We ran r2SCAN on RbMgH₂F [P4/mmm, #123] (ε_[110] = +0.75%, uniaxial) and found that its lowest optical-branch frequency at the BZ center (negative for an imaginary mode) is 159.4 cm-1, its direction-averaged optical dielectric constant is 2.856 and its long-wavelength index of refraction (isotropic average) is 1.690. When β-CoGa (shear strain of +6.75% between the [001] and [110] directions) is calculated with PBEsol, the lowest optical-branch frequency at the BZ center (negative for an imaginary mode) is 202.5 cm-1.